DD-r²SCAN + one-dimensional multiphonon theory with HSE06 coupling run on β-silicon nitride, Mg–Ti defect pair (Mg_Si–Ti_Si), overall spin moment 0 μB when the defect charge is 0, 1 μB when it is -1, metastable arrangement when it is -1 (remark: one vibration describes it poorly; the carrier changes its orbital on the way; other routes probably dominate; such values missed their lab check badly, and real capture can be far faster) finished: direct multiphonon capture cross-section at 300 K (hole capture at charge -1) = 4.4e-15 cm²
DD-r²SCAN + one-dimensional multiphonon theory with HSE06 coupling run on monoclinic gallium(III) oxide, K atom occupying a Ga lattice site (K_Ga), on Ga bonded to 6 O at 2.00 Å on average, magnetization 1 μB per cell at charge -1 and 0 μB per cell at charge -2 (remark: one charge is never the lowest (negative U); the host also self-traps holes; from an extrapolated curve; such values missed their lab check badly, and real capture can be far faster) finished: direct multiphonon capture cross-section at 300 K (hole capture at charge -2) = 2.6e-16 cm²
HISS + one-dimensional multiphonon theory with HSE06 coupling run on 4H-silicon carbide, Si–vacancy defect pair (Si_C–V_C), hk configuration on the C sublattice, M = 1 μB (q = +1) and 0 μB (q = 0), metastable geometry in the +1 charge state (remark: other routes probably dominate; such values missed their lab check badly, and real capture can be far faster) finished: direct multiphonon capture cross-section at 300 K (electron capture at charge +1) = 5.2e-21 cm²
DD-r²SCAN + one-dimensional multiphonon theory with HSE06 coupling run on bixbyite indium(III) oxide, N–vacancy defect pair (N_O–V_In), In sublattice position coordinated by 6 O atoms, mean separation 2.19 Å, total spin magnetization 1 μB (charge state +1), 2 μB (charge state 0), metastable state of the +1 defect (remark: one charge is never the lowest (negative U); from an extrapolated curve; other routes probably dominate; such values missed their lab check badly, and real capture can be far faster) finished: direct multiphonon capture cross-section at 300 K (electron capture at charge +1) = 1.6e-15 cm²
r²SCAN + one-dimensional multiphonon theory with HSE06 coupling run on silicon, Pt–C defect pair (Pt_Si–C_i), overall spin moment 0 μB when the defect charge is 0, 1 μB when it is -1, metastable arrangement when it is -1 (remark: the same atoms are lower as another defect; the spin is unsure; other routes probably dominate; such values missed their lab check badly, and real capture can be far faster) finished: direct multiphonon capture cross-section at 300 K (electron capture at charge 0) = 7.4e-17 cm²
HSE06 + one-dimensional multiphonon theory run on gallium(III) arsenide, W in an interstitial position (W_i), total spin moment of 3 μB in the +3 charge state and 2 μB in the +2 charge state (remark: depends on where the coupling is taken; such values missed their lab check badly, and real capture can be far faster) finished: direct multiphonon capture cross-section at 300 K (hole capture at charge +2) = 1.6e-18 cm², direct multiphonon capture cross-section at 150 K (hole capture at charge +2) = 2.3e-19 cm², direct multiphonon capture cross-section at 450 K (hole capture at charge +2) = 3.1e-18 cm², direct multiphonon capture coefficient at 300 K (hole capture at charge +2) = 2.4e-11 cm³/s, activation energy of the capture cross-section near 300 K (hole capture at charge +2) = 0.05 eV
HSE06 + one-dimensional multiphonon theory run on alpha-aluminum oxide, Be atom occupying an Al lattice site (Be_Al), total spin moment of 3 μB in the +2 charge state and 2 μB in the +1 charge state (remark: the spin is unsure; such values missed their lab check badly, and real capture can be far faster) finished: direct multiphonon capture cross-section at 300 K (hole capture at charge +1) = 2.6e-19 cm², direct multiphonon capture cross-section at 150 K (hole capture at charge +1) = 1.7e-20 cm², direct multiphonon capture cross-section at 450 K (hole capture at charge +1) = 1.3e-18 cm², direct multiphonon capture coefficient at 300 K (hole capture at charge +1) = 2.1e-12 cm³/s, activation energy of the capture cross-section near 300 K (hole capture at charge +1) = 0.10 eV
HISS + one-dimensional multiphonon theory with HSE06 coupling run on monoclinic ZrO2 (space group P21/c), As on O's site, on the O site with 4 Zr neighbours at a mean 2.21 Å, net spin 0 μB at charge +5 and 1 μB at charge +4, in a metastable form at charge +5 (remark: it has rearranged away from the named sites; one charge is never the lowest (negative U); an unsure charge correction; the carrier changes its orbital on the way; one vibration describes it poorly; the host also self-traps holes; the repulsion is overstated; such values missed their lab check badly, and real capture can be far faster) finished: direct multiphonon capture cross-section at 300 K (hole capture at charge +4) = 1.7e-23 cm²
r²SCAN + one-dimensional multiphonon theory with HSE06 coupling run on m-hafnia, C–Sn defect pair (C_O–Sn_Hf), O sublattice position coordinated by 3 Hf atoms, mean separation 2.08 Å, total spin magnetization 0 μB (charge state +2), 1 μB (charge state +1), metastable state of the +2 defect (remark: a lower electronic state was found; one charge is never the lowest (negative U); from an extrapolated curve; other routes probably dominate; such values missed their lab check badly, and real capture can be far faster) finished: direct multiphonon capture cross-section at 300 K (electron capture at charge +2) = 3.2e-19 cm²
r²SCAN + one-dimensional multiphonon theory with HSE06 coupling run on aluminum nitride, Sr atom occupying an Al lattice site (Sr_Al), overall spin moment 3 μB when the defect charge is +2, 2 μB when it is +1, metastable arrangement when it is +1 (remark: the spin is unsure; one charge would lose its carrier to a band; such values missed their lab check badly, and real capture can be far faster) finished: direct multiphonon capture cross-section at 300 K (hole capture at charge +1) = 3.3e-23 cm²